DFT results

According to r2SCAN, a symmetric Σ5 [001] tilt grain boundary on the (210) plane of CsCl-type RuAl containing P in place of Al (number of solute atoms per unit GB area = 2.51 nm⁻²) has a shortest P-Ru distance of 2.28 Å, a shortest P-Al distance of 2.67 Å and an expansion normal to the boundary, relative to the clean one of -0.04 Å.